DFT results

Q: What does LDA give for a sheet of BiSbI6 (+2% uniaxial strain along a shortest lattice vector)?
A: The CBM depth below vacuum is 3.94 eV.